DFT results

| Compound | Symmetry | Theory | Result |
|---|---|---|---|
| barium calcium copper telluride (BaCaCuTe3) | Cmcm, no. 63 | r²SCAN+rVV10 | imaginary part of the dielectric constant due to interband transitions at 0.5 eV 20; imaginary part of the dielectric constant due to interband transitions at 0.75 eV 15; imaginary part of the dielectric constant due to interband transitions at 1 eV 8.6; imaginary part of the dielectric constant due to interband transitions at 1.25 eV 3.1; imaginary part of the dielectric constant due to interband transitions at 1.5 eV 1.9; imaginary part of the dielectric constant due to interband transitions at 2 eV 0.45 |
| ZrAl2Ge | I4/mmm | r2SCAN | imaginary part of the dielectric constant due to interband transitions at 3 eV 28; imaginary part of the dielectric constant due to interband transitions at 5 eV 11 |
| In-Sn-Bi compound In5SnBi | P4/mmm, no. 123 | r2SCAN | imaginary part of the dielectric constant due to interband transitions at 0.5 eV 145; imaginary part of the dielectric constant due to interband transitions at 0.75 eV 97; imaginary part of the dielectric constant due to interband transitions at 1 eV 78; imaginary part of the dielectric constant due to interband transitions at 1.25 eV 53; imaginary part of the dielectric constant due to interband transitions at 1.5 eV 36; imaginary part of the dielectric constant due to interband transitions at 2 eV 18 |
| Mg-Cu compound Mg5Cu3 | P4/mmm, no. 123 | r2SCAN | imaginary part of the dielectric constant due to interband transitions at 0.5 eV 32; imaginary part of the dielectric constant due to interband transitions at 0.75 eV 23; imaginary part of the dielectric constant due to interband transitions at 1 eV 32; imaginary part of the dielectric constant due to interband transitions at 1.25 eV 27; imaginary part of the dielectric constant due to interband transitions at 1.5 eV 25; imaginary part of the dielectric constant due to interband transitions at 2 eV 16 |
| TaRu | Pmma | r2SCAN | imaginary part of the dielectric constant due to interband transitions at 3 eV 27; imaginary part of the dielectric constant due to interband transitions at 5 eV 15 |
| Ca-Mg-Zn-Ga compound Ca2MgZn3Ga4 | P-4m2, no. 115 | r2SCAN | imaginary part of the dielectric constant due to interband transitions at 3 eV 13; imaginary part of the dielectric constant due to interband transitions at 5 eV 5.0 |
| Fe-Ni compound FeNi2 | Cmcm, no. 63 | r2SCAN | imaginary part of the dielectric constant due to interband transitions at 3 eV 16; imaginary part of the dielectric constant due to interband transitions at 5 eV 4.8 |
| Mg-Pd-Cu compound Mg2PdCu | P4/mmm, no. 123 | r2SCAN | imaginary part of the dielectric constant due to interband transitions at 0.5 eV 49; imaginary part of the dielectric constant due to interband transitions at 0.75 eV 29; imaginary part of the dielectric constant due to interband transitions at 1 eV 14; imaginary part of the dielectric constant due to interband transitions at 1.25 eV 12; imaginary part of the dielectric constant due to interband transitions at 1.5 eV 6.9; imaginary part of the dielectric constant due to interband transitions at 2 eV 5.6 |
| PdGa8 | I4/mmm | r2SCAN | imaginary part of the dielectric constant due to interband transitions at 0.5 eV 218; imaginary part of the dielectric constant due to interband transitions at 0.75 eV 112; imaginary part of the dielectric constant due to interband transitions at 1 eV 56; imaginary part of the dielectric constant due to interband transitions at 1.25 eV 40; imaginary part of the dielectric constant due to interband transitions at 1.5 eV 32; imaginary part of the dielectric constant due to interband transitions at 2 eV 20 |
| La-Pd-Zn compound La3Pd4Zn4 | C2/m, no. 12 | r2SCAN | imaginary part of the dielectric constant due to interband transitions at 3 eV 9.3; imaginary part of the dielectric constant due to interband transitions at 5 eV 4.6 |
| magnesium manganese cobalt carbide (MgMnCo2C) | P4/mmm, no. 123 | r2SCAN | imaginary part of the dielectric constant due to interband transitions at 3 eV 12; imaginary part of the dielectric constant due to interband transitions at 5 eV 7.4 |
| La-Ir-Ag compound La4Ir2Ag | R-3m, no. 166 | r²SCAN+rVV10 | imaginary part of the dielectric constant due to interband transitions at 0.5 eV 62; imaginary part of the dielectric constant due to interband transitions at 0.75 eV 41; imaginary part of the dielectric constant due to interband transitions at 1 eV 35; imaginary part of the dielectric constant due to interband transitions at 1.25 eV 30; imaginary part of the dielectric constant due to interband transitions at 1.5 eV 24; imaginary part of the dielectric constant due to interband transitions at 2 eV 12 |
| Y6BSe5 | C2/m, no. 12 | r2SCAN | imaginary part of the dielectric constant due to interband transitions at 0.5 eV 11; imaginary part of the dielectric constant due to interband transitions at 0.75 eV 5.1; imaginary part of the dielectric constant due to interband transitions at 1 eV 5.9; imaginary part of the dielectric constant due to interband transitions at 1.25 eV 3.9; imaginary part of the dielectric constant due to interband transitions at 1.5 eV 3.0; imaginary part of the dielectric constant due to interband transitions at 2 eV 5.2 |
| V-W-Ru compound V4WRu3 | Pmmm, no. 47 | r2SCAN | imaginary part of the dielectric constant due to interband transitions at 3 eV 30; imaginary part of the dielectric constant due to interband transitions at 5 eV 13 |
| strontium platinum copper germanide (Sr2PtCu3Ge4) | P-4m2, no. 115 | r2SCAN | imaginary part of the dielectric constant due to interband transitions at 0.5 eV 60; imaginary part of the dielectric constant due to interband transitions at 0.75 eV 44; imaginary part of the dielectric constant due to interband transitions at 1 eV 31; imaginary part of the dielectric constant due to interband transitions at 1.25 eV 25; imaginary part of the dielectric constant due to interband transitions at 1.5 eV 17; imaginary part of the dielectric constant due to interband transitions at 2 eV 8.9 |
| rhodium zinc boride (Rh6Zn2B) | Fm-3m, no. 225 | r2SCAN | imaginary part of the dielectric constant due to interband transitions at 0.5 eV 179; imaginary part of the dielectric constant due to interband transitions at 0.75 eV 92; imaginary part of the dielectric constant due to interband transitions at 1 eV 63; imaginary part of the dielectric constant due to interband transitions at 1.25 eV 37; imaginary part of the dielectric constant due to interband transitions at 1.5 eV 28; imaginary part of the dielectric constant due to interband transitions at 2 eV 15 |
| Y-Sc-Ga compound Y2ScGa2 | P4/mbm, no. 127 | r2SCAN | imaginary part of the dielectric constant due to interband transitions at 3 eV 8.1; imaginary part of the dielectric constant due to interband transitions at 5 eV 10 |
| Sr-Mg-Al compound SrMg11Al | C2/m, no. 12 | r2SCAN | imaginary part of the dielectric constant due to interband transitions at 3 eV 4.3; imaginary part of the dielectric constant due to interband transitions at 5 eV 1.0 |
| Sc-Mg-Cu compound ScMgCu2 | P4/mmm, no. 123 | r2SCAN | imaginary part of the dielectric constant due to interband transitions at 3 eV 9.1; imaginary part of the dielectric constant due to interband transitions at 5 eV 7.8 |
| Ta-Co-Ni-Rh compound TaCoNiRh | Pmmm, no. 47 | r2SCAN | imaginary part of the dielectric constant due to interband transitions at 3 eV 32; imaginary part of the dielectric constant due to interband transitions at 5 eV 9.3 |
| yttrium palladium germanide (Y2PdGe6) | Amm2, no. 38 | r2SCAN | imaginary part of the dielectric constant due to interband transitions at 3 eV 16; imaginary part of the dielectric constant due to interband transitions at 5 eV 8.0 |
| Ca-Mg-Cu compound Ca2Mg3Cu | P63/mmc, no. 194 | r2SCAN | imaginary part of the dielectric constant due to interband transitions at 0.5 eV 102; imaginary part of the dielectric constant due to interband transitions at 0.75 eV 42; imaginary part of the dielectric constant due to interband transitions at 1 eV 37; imaginary part of the dielectric constant due to interband transitions at 1.25 eV 24; imaginary part of the dielectric constant due to interband transitions at 1.5 eV 17; imaginary part of the dielectric constant due to interband transitions at 2 eV 6.9 |
| Y2Ir4Ge3Si | P-4m2, no. 115 | r2SCAN | imaginary part of the dielectric constant due to interband transitions at 3 eV 11; imaginary part of the dielectric constant due to interband transitions at 5 eV 8.3 |
| Y8P3Se4S | R-3m, no. 166 | r2SCAN | imaginary part of the dielectric constant due to interband transitions at 3 eV 3.8; imaginary part of the dielectric constant due to interband transitions at 5 eV 7.6 |
| Cr-Ni-Pt compound CrNi2Pt | P4/mmm, no. 123 | r2SCAN | imaginary part of the dielectric constant due to interband transitions at 0.5 eV 72; imaginary part of the dielectric constant due to interband transitions at 0.75 eV 41; imaginary part of the dielectric constant due to interband transitions at 1 eV 32; imaginary part of the dielectric constant due to interband transitions at 1.25 eV 31; imaginary part of the dielectric constant due to interband transitions at 1.5 eV 31; imaginary part of the dielectric constant due to interband transitions at 2 eV 43 |
| strontium lanthanum manganese oxide (SrLaMnO4) | I4mm, no. 107 | r²SCAN+U | imaginary part of the dielectric constant due to interband transitions at 0.5 eV 1.3; imaginary part of the dielectric constant due to interband transitions at 0.75 eV 2.3; imaginary part of the dielectric constant due to interband transitions at 1 eV 2.5; imaginary part of the dielectric constant due to interband transitions at 1.25 eV 2.3; imaginary part of the dielectric constant due to interband transitions at 1.5 eV 2.1; imaginary part of the dielectric constant due to interband transitions at 2 eV 3.6 |
| scandium cobalt germanide (ScCo3Ge2) | P6/mmm, no. 191 | r2SCAN | imaginary part of the dielectric constant due to interband transitions at 0.5 eV 85; imaginary part of the dielectric constant due to interband transitions at 0.75 eV 44; imaginary part of the dielectric constant due to interband transitions at 1 eV 35; imaginary part of the dielectric constant due to interband transitions at 1.25 eV 28; imaginary part of the dielectric constant due to interband transitions at 1.5 eV 27; imaginary part of the dielectric constant due to interband transitions at 2 eV 19 |
| palladium telluride (Pd2Te) | I4/mmm, no. 139 | r2SCAN | imaginary part of the dielectric constant due to interband transitions at 0.5 eV 23; imaginary part of the dielectric constant due to interband transitions at 0.75 eV 19; imaginary part of the dielectric constant due to interband transitions at 1 eV 9.8; imaginary part of the dielectric constant due to interband transitions at 1.25 eV 6.4; imaginary part of the dielectric constant due to interband transitions at 1.5 eV 13; imaginary part of the dielectric constant due to interband transitions at 2 eV 21 |
| titanium molybdenum nitride (TiMoN) | P4/nmm, no. 129 | r2SCAN | imaginary part of the dielectric constant due to interband transitions at 3 eV 14; imaginary part of the dielectric constant due to interband transitions at 5 eV 13 |
| W-Co compound WCo3 | Pm-3m, no. 221 | r2SCAN | imaginary part of the dielectric constant due to interband transitions at 3 eV 29; imaginary part of the dielectric constant due to interband transitions at 5 eV 8.4 |
| Y2TiRh4P3 | P-4m2 | r2SCAN | imaginary part of the dielectric constant due to interband transitions at 0.5 eV 45; imaginary part of the dielectric constant due to interband transitions at 0.75 eV 30; imaginary part of the dielectric constant due to interband transitions at 1 eV 21; imaginary part of the dielectric constant due to interband transitions at 1.25 eV 17; imaginary part of the dielectric constant due to interband transitions at 1.5 eV 17; imaginary part of the dielectric constant due to interband transitions at 2 eV 16 |
| Y-Co-Al compound Y2CoAl | P4/mmm, no. 123 | r2SCAN | imaginary part of the dielectric constant due to interband transitions at 3 eV 17; imaginary part of the dielectric constant due to interband transitions at 5 eV 7.0 |